First-principles data

CdHg2Zn2S5 in R3m | HSE06 | calculated Eg (direct): 1.266 eV
AlNaS2 in R3m, no. 160 | HSE06 | cell volume per atom: 19.5 A^3/atom
C10H12O8 in P-1, no. 2, 6 GPa | LDA | calculated Eg (direct): 2.821 eV
Mn2Lu2O3Se2 in I4/mmm, no. 139, same cell size and shape as Lu2Fe2O3Se2 | r2SCAN | D(E) averaged from about 0.2 eV below to about 0.2 eV above EF: 0.179 states/eV per atom | spin polarisation near the Fermi level: 54.73 % | max. atomic spin moment ms: 4.302 Bohr magnetons